Calculated properties

Crystal  Case  Method  Remark  log10 of net reaction events per site per second at 150 °C, disregarding competing reactions  log10 of net reaction events per site per second at 250 °C, disregarding competing reactions  log10 of net reaction events per site per second at 350 °C, disregarding competing reactions
amorphous SiO2 surface bearing 4.1 OH groups per nm²  reaction O-H* + HfCl4 → O-HfCl3* + HCl at a full inhibitor layer of methanesulfonic acid (bound by MeSO3H + OH* → CH3SO3* + H2O; 3.4 per nm²), surface cell area 1.45 nm², p = 10 Pa  transition-state theory on ωB97M-V//r²SCAN+rVV10  not checked against measurements; one patch of a glass that a learned potential made; the slab has a lower form; with estimated vibrations  -6.2  -3.0  -2.5